Calculated properties

We ran r2SCAN meta-GGA on Li₂ZrTeO₆ (No. 146) (remark: signs depend on the cell's orientation) and found that its NLO coefficient d33 is -3.01 pm/V, its NLO coefficient d22 is 1.51 pm/V, its NLO coefficient d31 is 0.86 pm/V and its NLO coefficient d11 is 0.38 pm/V.
We ran r2SCAN meta-GGA on Ag₄SiS₄ (No. 5) (remark: signs depend on the cell's orientation) and found that its NLO coefficient d16 is -54.6 pm/V, its NLO coefficient d23 is 48.3 pm/V, its NLO coefficient d22 is -12.4 pm/V and its NLO coefficient d14 is 12.3 pm/V.
We ran r2SCAN meta-GGA on POF (P21) (remark: signs depend on the cell's orientation) and found that its NLO coefficient d23 is 3.32 pm/V, its NLO coefficient d22 is 1.19 pm/V, its NLO coefficient d14 is -0.97 pm/V and its NLO coefficient d16 is 0.67 pm/V.
We ran r2SCAN meta-GGA on SiO2 (C2221) (remark: signs depend on the cell's orientation) and found that its NLO coefficient d14 is -0.17 pm/V.
We ran r2SCAN meta-GGA on ZnTe (zinc telluride) (No. 186) (remark: signs depend on the cell's orientation) and found that its NLO coefficient d33 is 60.2 pm/V and its NLO coefficient d31 is -27.9 pm/V.
We ran r2SCAN meta-GGA on SnS (tin monosulfide) (No. 36) (remark: signs depend on the cell's orientation) and found that its NLO coefficient d33 is 92.3 pm/V, its NLO coefficient d31 is 72.6 pm/V and its NLO coefficient d32 is -62.1 pm/V.
We ran r2SCAN meta-GGA on TaPtGa (No. 216) (remark: signs depend on the cell's orientation) and found that its NLO coefficient d14 is 102 pm/V.
When Ba3GeO5 (R3m) is calculated with r2SCAN meta-GGA (remark: signs depend on the cell's orientation), the NLO coefficient d33 is -5.36 pm/V, the NLO coefficient d31 is 3.17 pm/V and the NLO coefficient d22 is 1.45 pm/V.
We ran r2SCAN meta-GGA on RuSeS (P213) (remark: signs depend on the cell's orientation) and found that its NLO coefficient d14 is -11.5 pm/V.
When Bi4V2O11 (Cm) is calculated with r2SCAN meta-GGA (remark: signs depend on the cell's orientation), the NLO coefficient d33 is 8.00 pm/V, the NLO coefficient d32 is 4.92 pm/V, the NLO coefficient d12 is -4.88 pm/V, the NLO coefficient d11 is -3.57 pm/V, the NLO coefficient d31 is -3.01 pm/V and the NLO coefficient d13 is 1.50 pm/V.
We ran r2SCAN meta-GGA on ZnAl₂Te₄ (zinc aluminum telluride) (No. 111) (remark: signs depend on the cell's orientation) and found that its NLO coefficient d14 is 37.2 pm/V.
We ran r2SCAN meta-GGA on KBrO₃ (potassium bromate) (No. 160) (remark: signs depend on the cell's orientation) and found that its NLO coefficient d33 is 3.12 pm/V, its NLO coefficient d31 is 2.16 pm/V and its NLO coefficient d22 is -0.89 pm/V.